First-principles data

| crystal | symmetry | theory | elastic constant C44 [GPa] | Poisson's ratio (Hill average) | longitudinal speed of sound in a polycrystal [km/s] | transverse speed of sound in a polycrystal [km/s] | elastic Debye temperature [K] |
|---|---|---|---|---|---|---|---|
| ZnSc₂CSn | No. 123 | MACE-MPA-0 (machine-learned potential) | 65.34 | 0.219 | 5.383 | 3.230 | 413.4 |
| HfPd₉Ga₂ | No. 123 | PET-MAD-S 1.6 (machine-learned potential) | 80.27 | 0.326 | 4.470 | 2.274 | 307.1 |